GFN1-xTB (tight binding) run on Al3As2P (#156), lattice fixed to that of Ga3PAs2 finished: GH = 27.25 GPa, Young's modulus (Voigt–Reuss–Hill average) = 67.30 GPa, C11 = 83.81 GPa, C12 = 25.68 GPa, C13 = 18.80 GPa, C33 = 86.50 GPa
PBE+D3(BJ) run on molybdenum mononitride (#139) finished: ρ = 7.987 g cm⁻³, average nearest-neighbor distance ⟨dNN⟩ = 2.074 Å, unit cell dimension a = 2.843 Å, lattice parameter c = 11.31 Å, shortest Mo–X distance (X any atom) = 2.074 Å [experimental value: MoN (hexagonal): density 9.2 g/cm³ (298 K)]
SevenNet-l3i5 (machine-learned potential) run on Au2Cu intermetallic (#164), (0001) in-plane biaxial strain of +0.75% finished: energy relative to the unstrained structure = 0.762 meV per atom, mean in-plane stress (negative in compression) = 1.006 GPa
LDA run on Al4F3N3 (#5) finished: computed band gap Eg = 2.95 eV